Computed values

formula & case & theory & minimum B-Mo distance [Å] & q$_{Bader}$(B solute) [e] & increase in normal expansion over the pure, solute-free grain boundary [Å] \\
\hline
B at the Σ9 (114)[1-10] symmetric tilt grain boundary in bcc Mo & interstitial, 1.19 solute atoms per nm² & DFT-r2SCAN & 2.25 & -1.12 & 0.06 \\